| Crystal | Symmetry | Method | Result |
|---|---|---|---|
| AuLa5Zn4 | P4/mmm, #123 | r2SCAN | mean Bader basin volume (La) 25.1 Å³; mean Bader basin volume (Au) 31.3 Å³; mean Bader basin volume (Zn) 27.0 Å³ |
| C2InSbTi4 | P-6m2, #187 | r2SCAN | mean Bader basin volume (Ti) 10.0 Å³; mean Bader basin volume (In) 26.5 Å³; mean Bader basin volume (C) 14.0 Å³; mean Bader basin volume (Sb) 25.5 Å³ |
| La5Pt2Si2 | Cmce, #64 | r2SCAN | mean Bader basin volume (La) 23.7 Å³; mean Bader basin volume (Pt) 34.1 Å³; mean Bader basin volume (Si) 29.5 Å³ |
| V4AuC2S | P-6m2 | r2SCAN | mean Bader basin volume (V) 8.6 Å³; mean Bader basin volume (Au) 21.7 Å³; mean Bader basin volume (C) 11.0 Å³; mean Bader basin volume (S) 16.3 Å³ |
| PTi3 | I-4, #82 | r2SCAN | mean Bader basin volume (Ti) 13.3 Å³; mean Bader basin volume (P) 21.6 Å³ |
| quadruple perovskite Cu3NaO12Ru4 | - | r²SCAN+U | mean Bader basin volume (Na) 7.7 Å³; mean Bader basin volume (Cu) 9.2 Å³; mean Bader basin volume (Ru) 10.3 Å³; mean Bader basin volume (O) 10.5 Å³ |
| Ag4CaIn2Sr | R-3m, #166 | r2SCAN | mean Bader basin volume (Sr) 20.4 Å³; mean Bader basin volume (Ca) 14.3 Å³; mean Bader basin volume (Ag) 26.3 Å³; mean Bader basin volume (In) 26.6 Å³ |
| C30H40N2O2S4 | P-1, #2 | r²SCAN+rVV10 | mean Bader basin volume (C) 9.1 Å³; mean Bader basin volume (H) 6.7 Å³; mean Bader basin volume (O) 17.8 Å³; mean Bader basin volume (N) 10.8 Å³; mean Bader basin volume (S) 24.3 Å³ |
| C6H12Cl2GeSe2 | Cmc2_1, #36 | r²SCAN+rVV10 | mean Bader basin volume (Ge) 21.1 Å³; mean Bader basin volume (C) 9.0 Å³; mean Bader basin volume (H) 6.4 Å³; mean Bader basin volume (Se) 25.9 Å³; mean Bader basin volume (Cl) 32.5 Å³ |
| Rh3ScSi2 | Imma, #74 | r2SCAN | mean Bader basin volume (Sc) 11.9 Å³; mean Bader basin volume (Rh) 18.8 Å³; mean Bader basin volume (Si) 11.4 Å³ |
| CoFe6Rh5 | Immm, #71 | r2SCAN | mean Bader basin volume (Fe) 10.4 Å³; mean Bader basin volume (Co) 12.3 Å³; mean Bader basin volume (Rh) 16.5 Å³ |
| AuNpS5Sr2 | Cmc2_1, #36 | r2SCAN | mean Bader basin volume (Sr) 18.8 Å³; mean Bader basin volume (Au) 23.0 Å³; mean Bader basin volume (Np) 18.8 Å³; mean Bader basin volume (S) 27.6 Å³ |